DFT results

We ran SG4 on the (101) tetragonal Hf-Fe-Cu compound Hf5Fe4Cu surface (space group P4/mmm, tetragonal) (film thickness 9.1 Å) and found that its work function is 3.84 eV.
When Sc4Al2As5Se (space group P1) is calculated with GGA-PBEsol, the formation energy is -1.02 eV/atom.